Simulation summary

| Crystal | System | Theory | Remark | Result |
|---|---|---|---|---|
| combined attack of HF and H3O⁺ on a Si(OH)F2-OSi(OH)3 cluster representing SiO2 with Si–O bond rupture in aqueous medium | reactants plus 3 explicit H2O, preformed etchant complex conc. 1 M, associative mechanism | ωB97M-V/SMD//B3LYP-D4 | this method missed its lab check | ΔGRC relative to isolated reactants (T = 25 °C) 20.7 kJ/mol; G_rel of the 1st TS (forming Si–F bond, 25 °C, zero at separated reactants) 36.2 kJ/mol; G_rel of the 1st intermediate (adduct, T = 25 °C, referenced to separated reactants) 15.4 kJ/mol; G(TS2) − G(separated reactants) for H transfer at 25 °C 34.2 kJ/mol; G(INT2, adduct) − G(separated reactants) at 25 °C 32.3 kJ/mol; ΔG(TS3, Si–O cleavage) vs. separated reactants at 25 °C 36.5 kJ/mol |
| aqueous reaction SiF3-OH + H3PO4 (Si-O bond cleavage) | plus 3 explicit H2O, etchant conc. 1 M, proceeding associatively | ωB97M-V/SMD//B3LYP-D4 | this method missed its lab check | ΔGRC relative to isolated reactants (T = 25 °C) 17.7 kJ/mol; G_rel of the 1st intermediate (adduct, T = 25 °C, referenced to separated reactants) 11.1 kJ/mol; free energy of the second transition state (formation of the Si–O bond) relative to the isolated reactants at 25 °C 31.6 kJ/mol; G(INT2, adduct) − G(separated reactants) at 25 °C 18.4 kJ/mol; relative free energy ΔG of the adduct INT3 at 25 °C with the separated reactants as reference 10.1 kJ/mol; ΔG‡ of TS4 (Si–O bond scission) measured from the separated reactants at 25 °C 36.1 kJ/mol |
| the aqueous oxidation of the Si-Si bond of SiH2(SiH3)-SiH3 (a cluster model of silicon) by H2O2 with F⁻ | 3 further explicit waters, etchant at 1 mol/L, its parts already together, multistep oxidation | ωB97M-V/C-PCM//B3LYP-D4 | this method missed its lab check | ΔGRC relative to isolated reactants (T = 25 °C) 32.0 kJ/mol; first transition-state Gibbs energy referenced to infinitely separated reactants (silicon–oxygen bond formation and 2 hydrogen transfers, 25 °C) 74.9 kJ/mol; free energy ΔG_int at 25 °C of the reaction intermediate prior to bond scission relative to the free reactants 71.7 kJ/mol; Gibbs energy at 25 °C of the 2nd TS (forming bond Si–O, breaking bonds Si–Si and O–O, 4 hydrogen transfers) minus that of the separated reactants 98.5 kJ/mol; free energy of the product complex with respect to the isolated reactants at 25 °C -480.5 kJ/mol |
| breaking of the Si–H bond in SiH3-H by aqueous HF2⁻ | plus 3 explicit H2O, etchant conc. 1 M, proceeding associatively | DLPNO-CCSD(T)/CBS//B3LYP-D4 plus ωB97M-V/SMD solvation | this method missed its lab check | ΔGRC relative to isolated reactants (T = 25 °C) 25.9 kJ/mol; first transition-state Gibbs energy referenced to infinitely separated reactants (silicon–fluorine bond formation and 2 hydrogen transfers, 25 °C) 76.8 kJ/mol; Gibbs free energy of the intermediate (adduct) relative to the separated reactants at 25 °C 68.1 kJ/mol; ΔG‡ of TS2 (Si–H scission with H transfer, 25 °C) measured from the separated reactants 75.0 kJ/mol; free energy of the product complex with respect to the isolated reactants at 25 °C -66.1 kJ/mol |
| the aqueous cleavage of the Si-O bond of Si(OSiH3)F2-OSiH3 (a cluster model of SiO2) by H3PO4 with H3O⁺ | 3 further explicit waters, etchant at 1 mol/L, its parts already together, associative path | r²SCAN-D4/SMD//B3LYP-D4 | this method missed its lab check | ΔGRC relative to isolated reactants (T = 25 °C) 22.0 kJ/mol; G_rel of the 1st intermediate (adduct, T = 25 °C, referenced to separated reactants) 47.0 kJ/mol; G(INT2, adduct) − G(separated reactants) at 25 °C 43.4 kJ/mol; relative free energy ΔG of the adduct INT3 at 25 °C with the separated reactants as reference 56.3 kJ/mol; ΔG(TS3, Si–O cleavage) vs. separated reactants at 25 °C 60.7 kJ/mol; free energy of the product complex with respect to the isolated reactants at 25 °C 37.5 kJ/mol |
| the aqueous cleavage of the Si-Si bond of SiH2(OH)-SiH2PH2 (a cluster model of phosphorus-doped silicon) by water | 3 further explicit waters, in pure water, direct path with no adduct | ωB97M-V/SMD//B3LYP-D4 | this method missed its lab check | ΔGRC relative to isolated reactants (T = 25 °C) 18.3 kJ/mol; Gibbs free energy of TS1 (Si–O formation, Si–Si cleavage and H transfer) relative to the separated reactants at 25 °C 101.2 kJ/mol; relative Gibbs energy ΔG of the intermediate (bond cleaved, incoming group bound to the central atom, 25 °C, separated reactants as zero) 80.3 kJ/mol; G(TS2) − G(separated reactants) for H transfer at 25 °C 83.6 kJ/mol; free energy of the product complex with respect to the isolated reactants at 25 °C -89.6 kJ/mol |
| aqueous ring-opening hydrolysis of Si(NH2)2NH(SiH2NH) (a cluster representing silicon nitride) via H3PO4-assisted Si–N cleavage at Si(NH2)2-NH | plus 3 explicit H2O, etchant conc. 1 M, proceeding associatively | r²SCAN-D4/SMD//B3LYP-D4 | this method missed its lab check | ΔGRC relative to isolated reactants (T = 25 °C) -3.5 kJ/mol; G_rel of the 1st TS (forming Si–O bond, 25 °C, zero at separated reactants) 6.6 kJ/mol; G_rel of the 1st intermediate (adduct, T = 25 °C, referenced to separated reactants) -42.8 kJ/mol; Gibbs free energy of TS2 (2 H transfers) relative to the separated reactants at 25 °C -48.5 kJ/mol; G(INT2, adduct) − G(separated reactants) at 25 °C -91.1 kJ/mol; free energy at 25 °C of the third activated complex (2 hydrogen transfers) with the separated reactants taken as zero -73.8 kJ/mol |
| the aqueous cleavage of the In-O bond of In(OH)2(H2O)-OGa(OH)2(H2O) (a cluster model of an oxide of In, Ga, Zn or Sn, such as IGZO or ITO) by F⁻ | 3 further explicit waters, etchant at 1 mol/L, a path on which the metal first binds the new group | LC-ωPBE-D3(BJ)/SMD//B3LYP-D4 | this method missed its lab check; includes the metal's uptake of water; the metal may hold too few waters; forms with a further bridge, which can be much lower, were left out | ΔGRC relative to isolated reactants (T = 25 °C) -18.7 kJ/mol; G_rel of the 1st TS (forming In–F bond, 25 °C, zero at separated reactants) 8.6 kJ/mol; relative Gibbs energy ΔG of the intermediate (bond uncleaved, incoming non-water group bound to the metal, 25 °C, separated reactants as zero) -28.0 kJ/mol; relative free energy of TS2 at 25 °C (In-O cleavage, separated reactants taken as zero) 2.3 kJ/mol; free energy of the product complex with respect to the isolated reactants at 25 °C -6.6 kJ/mol |
| wet-etch step in which aqueous OH⁻ breaks the Sc-N bond of the ScN cluster model Sc(OH)2(H2O)-NHSc(OH)2(H2O) | hydrolytic pathway, 1 M etchant, 3 added explicit waters | LC-ωPBE-D3(BJ)/SMD//B3LYP-D4 | this method missed its lab check; includes the metal's uptake of water; the metal may hold too few waters; forms with a further bridge, which can be much lower, were left out | ΔGRC relative to isolated reactants (T = 25 °C) -64.9 kJ/mol; Gibbs energy of the transition state relative to the separated reactants (Sc-N breaks and H transfer, 25 °C) -25.0 kJ/mol; free energy of the product complex with respect to the isolated reactants at 25 °C -102.0 kJ/mol |
| the aqueous oxidation of the Si-Si bond of Si(SiH3)F2-SiH3 (a cluster model of silicon) by ClO⁻ | 3 further explicit waters, etchant at 1 mol/L, multistep oxidation | LC-ωPBE-D3(BJ)/SMD//B3LYP-D4 | this method missed its lab check | ΔGRC relative to isolated reactants (T = 25 °C) 36.2 kJ/mol; Gibbs free energy of the intermediate (adduct) relative to the separated reactants at 25 °C -6.3 kJ/mol; Gibbs energy of the second transition state relative to the separated reactants (Si-O forms, Si-Si breaks and O-Cl breaks, 25 °C) 33.5 kJ/mol; free energy of the product complex with respect to the isolated reactants at 25 °C -496.6 kJ/mol |
| Ga–O bond-breaking reaction of Ga(OH)2(H2O)-OGa(OH)2(H2O) (Ga2O3 cluster model) in water with NH2OH as the O-nucleophile | plus 3 explicit H2O, etchant conc. 1 M, route beginning with attachment of the incoming group to the metal | r²SCAN-D4/SMD//B3LYP-D4 | this method missed its lab check; includes the metal's uptake of water; the metal may hold too few waters; forms with a further bridge, which can be much lower, were left out | ΔGRC relative to isolated reactants (T = 25 °C) -25.2 kJ/mol; relative Gibbs energy of TS1 (Ga-O bond forming and H transfer, 25 °C, separated reactants taken as zero) 2.4 kJ/mol; free energy of intermediate 1 (bond not yet cleaved, new ligand other than water bound to the metal) at 25 °C with respect to the separated reactants -5.7 kJ/mol; Gibbs free energy of TS2 (2 H transfers) relative to the separated reactants at 25 °C -3.4 kJ/mol; Gibbs energy of the 2nd intermediate with respect to the infinitely separated reactants at 25 °C (bond retained, new group other than water coordinated to the metal) -24.3 kJ/mol; ΔG(TS3, Ga–O cleavage) vs. separated reactants at 25 °C 1.2 kJ/mol |
| wet-etch step in which aqueous HF2⁻ breaks the Ge-Si bond of the SiGe cluster model GeH(SiH3)2-SiH3 | microsolvated by 3 additional H2O, c(etchant) = 1 mol/L, direct path without an adduct | PBE0-D3(BJ)/SMD//B3LYP-D4 | this method missed its lab check | ΔGRC relative to isolated reactants (T = 25 °C) 30.9 kJ/mol; Gibbs energy of the transition state relative to the separated reactants (Si-F forms, Ge-F forms, Ge-Si breaks and H transfer, 25 °C) 175.0 kJ/mol; free energy of the product complex with respect to the isolated reactants at 25 °C 56.1 kJ/mol |
| aqueous cleavage of the Si-O bond of Si(CH2Cl)(OH)2-OSiH3 (a cluster model of a low-k film or a silane's monolayer) by water (helped by H3PO4) | plus 3 explicit H2O, etchant conc. 1 M, proceeding associatively | PBE0-D3(BJ)/SMD//B3LYP-D4 | this method missed its lab check | ΔGRC relative to isolated reactants (T = 25 °C) 9.6 kJ/mol; Gibbs free energy of the intermediate (adduct) relative to the separated reactants at 25 °C 83.8 kJ/mol; free energy of the product complex with respect to the isolated reactants at 25 °C 26.1 kJ/mol |
| aqueous cleavage of the Si-N bond of Si(NH2)2-NH in the ring Si(NH2)2NH(SiH2NH) (a cluster model of silicon nitride) by F⁻ | plus 3 explicit H2O, etchant conc. 1 M, proceeding associatively | PBE0-D3(BJ)/SMD//B3LYP-D4 | this method missed its lab check | ΔGRC relative to isolated reactants (T = 25 °C) 27.8 kJ/mol; G_rel of the 1st TS (forming Si–F bond, 25 °C, zero at separated reactants) 57.3 kJ/mol; G_rel of the 1st intermediate (adduct, T = 25 °C, referenced to separated reactants) 20.1 kJ/mol; G(TS2) − G(separated reactants) for H transfer at 25 °C 25.2 kJ/mol; G(INT2, adduct) − G(separated reactants) at 25 °C 20.5 kJ/mol; free energy of the product complex with respect to the isolated reactants at 25 °C -51.0 kJ/mol |
| aqueous oxidation of the Ge-H bond of GeH(GeH3)2-H (a cluster model of germanium) by peracetic acid with HF | 3 additional explicit water molecules, 1 M preassociated etchant, single-step oxidation | ωB97M-V/SMD//B3LYP-D4 | this method missed its lab check | ΔGRC relative to isolated reactants (T = 25 °C) 20.3 kJ/mol; free energy of the product complex with respect to the isolated reactants at 25 °C -341.4 kJ/mol |
| the aqueous cleavage of the Si-O bond of Si(OH)3-OSi(OH)3 (a cluster model of SiO2) by OH⁻ | 1 further explicit water, etchant at 1 mol/L, associative path | ωB97M-V/C-PCM//B3LYP-D4 | this method missed its lab check; with so few waters the separated reactants lie too high, so the etchant seems too reactive | ΔGRC relative to isolated reactants (T = 25 °C) -69.8 kJ/mol; G_rel of the 1st TS (forming Si–O bond, 25 °C, zero at separated reactants) -19.5 kJ/mol; Gibbs free energy of the intermediate (adduct) relative to the separated reactants at 25 °C -51.2 kJ/mol; relative free energy of TS2 at 25 °C (Si-O cleavage, separated reactants taken as zero) -27.3 kJ/mol; free energy of the product complex with respect to the isolated reactants at 25 °C -55.9 kJ/mol |
| Sc–O bond scission in Sc(OH)F(H2O)-OSc(OH)2(H2O), a molecular model of Sc2O3, via acidic hydrolysis with H3O⁺ in water | hydrolytic pathway, 1 M etchant, 3 added explicit waters | ωB97M-V/C-PCM//B3LYP-D4 | this method missed its lab check; includes the metal's uptake of water; the metal may hold too few waters; forms with a further bridge, which can be much lower, were left out | ΔGRC relative to isolated reactants (T = 25 °C) -143.3 kJ/mol; activation free energy ΔG‡ for breaking the Sc-O bond at 25 °C (referenced to infinitely separated reactants) -68.7 kJ/mol; free energy of the product complex with respect to the isolated reactants at 25 °C -76.5 kJ/mol |
| the aqueous oxidation of the Ga-As bond of Ga(OH)2(H2O)-AsH2 (a cluster model of GaAs) by H2O2 | 2 further explicit waters, etchant at 1 mol/L, multistep oxidation | ωB97M-V/C-PCM//B3LYP-D4 | this method missed its lab check; includes the metal's uptake of water; the metal may hold too few waters | ΔGRC relative to isolated reactants (T = 25 °C) -6.9 kJ/mol; Gibbs energy of the intermediate relative to the separated reactants (with the bond whole and no new group other than water on the metal after the oxidant has split, 25 °C) -256.2 kJ/mol; Gibbs energy of the second transition state relative to the separated reactants (Ga-O forms and Ga-As breaks, 25 °C) -247.1 kJ/mol; free energy of the product complex with respect to the isolated reactants at 25 °C -312.2 kJ/mol |
| the aqueous cleavage of the Si-Si bond of SiF-Si at a corner of a ten-atom cage cut from silicon and capped with H, as on a (111) face (a cluster model of silicon) by HF2⁻ | 3 further explicit waters, etchant at 1 mol/L, associative path | ωB97M-V/SMD//B3LYP-D4 | this method missed its lab check | ΔGRC relative to isolated reactants (T = 25 °C) 30.2 kJ/mol; G_rel of the 1st TS (forming Si–F bond, 25 °C, zero at separated reactants) 42.0 kJ/mol; G_rel of the 1st intermediate (adduct, T = 25 °C, referenced to separated reactants) 32.4 kJ/mol; Gibbs energy of the 2nd intermediate with respect to the infinitely separated reactants at 25 °C (bond ruptured, new group attached to the centre) 59.0 kJ/mol; free energy at 25 °C of the third activated complex (2 hydrogen transfers) with the separated reactants taken as zero 84.2 kJ/mol; free energy of the product complex with respect to the isolated reactants at 25 °C -90.5 kJ/mol |
| rupture of the silicon–carbon bond of the low-k organosilicate model compound Si(OH)F2-CH3 by the OH⁻ anion in an aqueous medium | plus 3 explicit H2O, etchant conc. 1 M, proceeding associatively | ωB97M-V/C-PCM//B3LYP-D4 | this method missed its lab check | ΔGRC relative to isolated reactants (T = 25 °C) -27.9 kJ/mol; first transition-state Gibbs energy referenced to infinitely separated reactants (silicon–oxygen bond formation and 2 hydrogen transfers, 25 °C) 28.6 kJ/mol; Gibbs free energy of the intermediate (adduct) relative to the separated reactants at 25 °C -34.0 kJ/mol; ΔG(TS2) vs. separated reactants (Si–C scission, 2 H transfers, 25 °C) 113.5 kJ/mol; free energy of the product complex with respect to the isolated reactants at 25 °C -139.8 kJ/mol |
| wet-etch step in which aqueous OH⁻ breaks the Si-Ge bond of the SiGe cluster model Si(GeH3)2F-GeH3 | plus 3 explicit H2O, etchant conc. 1 M, proceeding associatively | ωB97M-V/C-PCM//B3LYP-D4 | this method missed its lab check | ΔGRC relative to isolated reactants (T = 25 °C) 28.5 kJ/mol; first transition-state Gibbs energy referenced to infinitely separated reactants (silicon–oxygen bond formation and 2 hydrogen transfers, 25 °C) 27.3 kJ/mol; G_rel of the 1st intermediate (adduct, T = 25 °C, referenced to separated reactants) -35.2 kJ/mol; Gibbs energy of the 2nd intermediate with respect to the infinitely separated reactants at 25 °C (bond ruptured, new group attached to the centre) -31.5 kJ/mol; ΔG‡ for H transfer via TS3 measured from the separated reactants at 25 °C -21.8 kJ/mol; free energy of the product complex with respect to the isolated reactants at 25 °C -97.6 kJ/mol |
| aqueous Si–H oxidation of SiHF2-H with H2O2 as the oxidant | 3 additional explicit water molecules, 1 M etchant, stepwise oxidation | LC-ωPBE-D3(BJ)/SMD//B3LYP-D4 | this method missed its lab check | ΔGRC relative to isolated reactants (T = 25 °C) 25.0 kJ/mol; relative Gibbs energy of TS1 (Si-O bond forming and H transfer, 25 °C, separated reactants taken as zero) 34.2 kJ/mol; Gibbs free energy of the intermediate (adduct) relative to the separated reactants at 25 °C 30.3 kJ/mol; Gibbs energy of the second transition state relative to the separated reactants (Si-O forms, H-O forms, Si-H breaks, O-O breaks and H transfer, 25 °C) 99.2 kJ/mol; free energy of the product complex with respect to the isolated reactants at 25 °C -438.2 kJ/mol |
| the aqueous oxidation of the Si-Ge bond of Si(GeH3)(OH)2-GeH3 (a cluster model of SiGe) by H2SO5 | 3 further explicit waters, etchant at 1 mol/L, its parts already together, one-step oxidation | r²SCAN-D4/SMD//B3LYP-D4 | this method missed its lab check | ΔGRC relative to isolated reactants (T = 25 °C) 5.3 kJ/mol; free energy of the product complex with respect to the isolated reactants at 25 °C -460.9 kJ/mol |
| oxidation of the silicon model compound Si(SiH3)(OH)2–H at the Si–H bond with AcOOH in water | 3 additional explicit water molecules, 1 M etchant, stepwise oxidation | ωB97M-V/C-PCM//B3LYP-D4 | this method missed its lab check | ΔGRC relative to isolated reactants (T = 25 °C) 17.5 kJ/mol; first transition-state Gibbs energy referenced to infinitely separated reactants (silicon–oxygen bond formation and 3 hydrogen transfers, 25 °C) 80.5 kJ/mol; G_rel of the 1st intermediate (adduct, T = 25 °C, referenced to separated reactants) 60.9 kJ/mol; G(INT2, adduct) − G(separated reactants) at 25 °C 39.3 kJ/mol; Gibbs energy of the third transition state relative to the separated reactants (H-O forms, Si-H breaks, O-O breaks and 3 H transfers, 25 °C) 108.8 kJ/mol; free energy of the product complex with respect to the isolated reactants at 25 °C -438.9 kJ/mol |
| the aqueous cleavage of the Si-Ge bond of Si(GeH3)F2-GeH3 (a cluster model of SiGe) by OH⁻ | 3 further explicit waters, etchant at 1 mol/L, associative path | r²SCAN-D4/SMD//B3LYP-D4 | this method missed its lab check | ΔGRC relative to isolated reactants (T = 25 °C) 37.9 kJ/mol; G_rel of the 1st intermediate (adduct, T = 25 °C, referenced to separated reactants) -49.8 kJ/mol; relative free energy of TS2 at 25 °C (Si-Ge cleavage, separated reactants taken as zero) -27.2 kJ/mol; Gibbs energy of the 2nd intermediate with respect to the infinitely separated reactants at 25 °C (bond ruptured, new group attached to the centre) -42.0 kJ/mol; ΔG‡ for H transfer via TS3 measured from the separated reactants at 25 °C -47.8 kJ/mol; free energy of the product complex with respect to the isolated reactants at 25 °C -142.8 kJ/mol |
| the aqueous cleavage of the Si-O bond of Si(CH3)2(OH)-OH (a cluster model of a low-k organosilicate) by HF2⁻ | 3 further explicit waters, etchant at 1 mol/L, associative path | DLPNO-CCSD(T)/CBS//B3LYP-D4 plus ωB97M-V/SMD solvation | this method missed its lab check | ΔGRC relative to isolated reactants (T = 25 °C) 18.3 kJ/mol; relative Gibbs energy of TS1 (Si-F bond forming and H transfer, 25 °C, separated reactants taken as zero) 65.4 kJ/mol; Gibbs free energy of the intermediate (adduct) relative to the separated reactants at 25 °C 48.4 kJ/mol; relative free energy of TS2 at 25 °C (Si-O cleavage, separated reactants taken as zero) 50.2 kJ/mol; free energy of the product complex with respect to the isolated reactants at 25 °C 7.1 kJ/mol |
| NH4⁺-assisted Si–Ge cleavage by aqueous HF2⁻ in the SiH2(GeH3)-GeH3 model of SiGe | reactants plus 3 explicit H2O, preformed etchant complex conc. 1 M, associative mechanism | LC-ωPBE-D3(BJ)/SMD//B3LYP-D4 | this method missed its lab check | ΔGRC relative to isolated reactants (T = 25 °C) 23.0 kJ/mol; first transition-state Gibbs energy referenced to infinitely separated reactants (silicon–fluorine bond formation and 2 hydrogen transfers, 25 °C) 78.6 kJ/mol; G_rel of the 1st intermediate (adduct, T = 25 °C, referenced to separated reactants) 68.8 kJ/mol; Gibbs energy of the 2nd intermediate with respect to the infinitely separated reactants at 25 °C (bond ruptured, new group attached to the centre) 104.5 kJ/mol; relative Gibbs energy of IM3 at 25 °C (bond broken, new group bound to the center, separated reactants = 0) 98.2 kJ/mol; free energy of the product complex with respect to the isolated reactants at 25 °C -40.6 kJ/mol |
| Si-Si scission by H2O(l) (Si model cluster: SiH2(OH)-SiH2OH) | 3 additional explicit water molecules, pure water, associative mechanism | DLPNO-CCSD(T)/CBS//B3LYP-D4 plus ωB97M-V/SMD solvation | this method missed its lab check | ΔGRC relative to isolated reactants (T = 25 °C) 11.5 kJ/mol; G_rel of the 1st intermediate (adduct, T = 25 °C, referenced to separated reactants) 106.4 kJ/mol; G(TS2) − G(separated reactants) for the Si–Si bond-breaking step at 25 °C 124.7 kJ/mol; Gibbs energy of the 2nd intermediate with respect to the infinitely separated reactants at 25 °C (bond ruptured, new group attached to the centre) 83.0 kJ/mol; free energy at 25 °C of the third activated complex (3 hydrogen transfers) with the separated reactants taken as zero 89.1 kJ/mol; free energy of the product complex with respect to the isolated reactants at 25 °C -99.9 kJ/mol |
| Si–O bond scission in Si(OSiH3)3-OSiH3, a molecular model of SiO2, via acidic hydrolysis with H3O⁺ in water | plus 3 explicit H2O, etchant conc. 1 M, proceeding associatively | ωB97M-V/C-PCM//B3LYP-D4 | this method missed its lab check; probably too high, as the hydronium must stay beside the bond | ΔGRC relative to isolated reactants (T = 25 °C) 50.5 kJ/mol; G_rel of the 1st intermediate (adduct, T = 25 °C, referenced to separated reactants) 109.3 kJ/mol; G(TS2) − G(separated reactants) for H transfer at 25 °C 103.9 kJ/mol; G(INT2, adduct) − G(separated reactants) at 25 °C 89.3 kJ/mol; ΔG(TS3, Si–O cleavage) vs. separated reactants at 25 °C 93.4 kJ/mol; free energy of the product complex with respect to the isolated reactants at 25 °C 69.8 kJ/mol |
| aqueous cleavage of the Si-C bond of SiF-CH2 at a corner of the cage Si4(CH2)6, whose other corners bear H (a cluster model of SiC) by acid hydrolysis with H3O⁺ | microsolvated by 3 additional H2O, c(etchant) = 1 mol/L, direct path without an adduct | ωB97M-V/SMD//B3LYP-D4 | this method missed its lab check; probably too high, as the hydronium must stay beside the bond | ΔGRC relative to isolated reactants (T = 25 °C) 35.1 kJ/mol; Gibbs energy of the transition state relative to the separated reactants (Si-O forms, Si-C breaks and 4 H transfers, 25 °C) 179.0 kJ/mol; free energy of the product complex with respect to the isolated reactants at 25 °C -29.0 kJ/mol |
| the aqueous oxidation of the Ge-H bond of GeH2(SiH3)-H (a cluster model of SiGe) by peracetic acid | 3 further explicit waters, etchant at 1 mol/L, one-step oxidation | LC-ωPBE-D3(BJ)/SMD//B3LYP-D4 | this method missed its lab check | ΔGRC relative to isolated reactants (T = 25 °C) 22.5 kJ/mol; Gibbs energy at 25 °C of the activated complex (forming Ge···O and H···O, breaking Ge···H and O···O) minus that of the isolated reactants 154.2 kJ/mol; free energy of the product complex with respect to the isolated reactants at 25 °C -338.6 kJ/mol |
| the aqueous cleavage of the Si-N bond of Si(NHSiH3)2(OH)-NHSiH3 (a cluster model of silicon nitride) by NH3 | 3 further explicit waters, etchant at 1 mol/L, associative path | LC-ωPBE-D3(BJ)/SMD//B3LYP-D4 | this method missed its lab check | ΔGRC relative to isolated reactants (T = 25 °C) 23.4 kJ/mol; G_rel of the 1st TS (forming Si–N bond, 25 °C, zero at separated reactants) 88.4 kJ/mol; Gibbs free energy of the intermediate (adduct) relative to the separated reactants at 25 °C 76.5 kJ/mol; free energy of the product complex with respect to the isolated reactants at 25 °C 30.9 kJ/mol |